Calculated properties

formula  symmetry  functional  remark  mixing energy relative to KZrO₃ and NaZrO₃ in the C2/m structure [meV atom⁻¹]
monoclinic KNaZr₂O₆  #8  PBEsol  doubtful: the cell and its end members may not have kept one structure  5.322